Simulation summary

1. orthorhombic O4 Ti2 V1 (Fdd2, no. 43): r²SCANh calculated minimum direct band gap 0.87 eV, mass density 4.81 g/cm3, decomposition energy (negative if stable) 36 meV per atom
2. spinel ZnCr2Se4: HSE06 calculated minimum direct band gap 1.36 eV; vs lab value: optical gap = 1.3 eV (spinel, 298 K)
3. hexagonal LiClO4·3H2O (P63mc, no. 186): HSE06 calculated minimum direct band gap 7.75 eV
4. rosiaite-type PbSb2O6: HSE06 calculated minimum direct band gap 3.75 eV